We ran DFT (PBEsol) on monoclinic CrPd₂Te₄ (C2/m) (spin spiral, turn angle 90°) and found that its largest spin moment on one atom is 2.626 μB and its energy relative to the parallel start is 17.32 meV per Cr atom.
When monoclinic FeOCl (P2/c) is calculated with B1WC, the largest spin moment on one atom is 4.006 μB.
We ran rev-vdW-DF2 on BiFeO3 (P4mm) and found that its largest spin moment on one atom is 3.658 μB. In experiments on BiFeO3 (R3c), the ordered moment is 3.8 μB (for Fe, approximate).
When orthorhombic MnNF (Pmn2₁) (at a pressure of 4 GPa) is calculated with r2SCAN meta-GGA, the largest spin moment on one atom is 2.504 μB.
When Cs2MnF6 (P-3m1) (-1% biaxial strain in the (0001) plane) is calculated with B1WC, the largest spin moment on one atom is 2.812 μB.
We ran MS0 on orthorhombic FeSc₃O₆ (Cmc2₁) (AFM stacking of FM (001) layers) and found that its largest spin moment on one atom is 3.953 μB.
When CuTa2O6 (P42/mnm) (-4.5% uniaxial strain along [110], other dimensions held) is calculated with DFT (PBEsol), the largest spin moment on one atom is 0.692 μB, the energy relative to the unstrained cell is 25.58 meV/atom and the uniaxial stress, positive in tension is -16.60 GPa.
We ran r2SCAN meta-GGA on orthorhombic VScO₃ (Pnma) (uniaxial ε_[010] = +1%, ε⊥ = 0) and found that its largest spin moment on one atom is 1.596 μB, its energy relative to the unstrained cell is 0.873 meV/atom and its uniaxial stress, positive in tension is 2.704 GPa.
We ran LDA+U on rhombohedral VBiH₆ (R3̄) and found that its largest spin moment on one atom is 1.849 μB.
When V3PO7 (R3m) (spins 120° order) is calculated with DFT (PBEsol), the largest spin moment on one atom is 1.639 μB and the energy relative to the parallel start is 62.11 meV per V atom.
We ran GAM on rhombohedral Ni₂AgIO₆ (R3) (-2% biaxial strain parallel to (0001)) (remark: not the ground state) and found that its largest spin moment on one atom is 1.559 μB.
When monoclinic MnTiO₄ (P2₁/c) ((001) biaxial strain, ε∥ = +2%, ε⊥ = 0) is calculated with DFT (PBEsol), the largest spin moment on one atom is 2.313 μB, the energy relative to the unstrained cell is 12.08 meV/atom and the mean in-plane stress, positive in tension is 9.605 GPa.
When rhombohedral FeNaSb₂O₆ (R3) is calculated with v2-sregTM (remark: not the ground state), the largest spin moment on one atom is 3.984 μB.
We ran DFT (PBEsol) on RaCrS2 (P4/nmm) (spins alternating (110) planes) and found that its largest spin moment on one atom is 2.992 μB and its energy relative to the ferromagnetic start is 107.2 meV per Cr atom.
We ran HSE06 hybrid DFT on monoclinic VOI (P2/c) and found that its largest spin moment on one atom is 1.637 μB.
We ran r2SCAN meta-GGA on NaLuNi2F8 (I422) and found that its largest spin moment on one atom is 1.770 μB.